Calculated properties

NbV2Ga2 (C2/m, monoclinic) by r2SCAN => N_4d(EF) of Nb in states/(eV·Nb atom) 0.49, N_3d(EF) of V in states/(eV·V atom) 0.80, N_4s(EF) of Ga in states/(eV·Ga atom) 0.012, N_4p(EF) of Ga in states/(eV·Ga atom) 0.11
SrAlBi (Pnma) by r2SCAN+rVV10 => N_4d(EF) of Sr in states/(eV·Sr atom) 0.10, N_3p(EF) of Al in states/(eV·Al atom) 0.19, N_6s(EF) of Bi in states/(eV·Bi atom) 0.015, N_6p(EF) of Bi in states/(eV·Bi atom) 0.11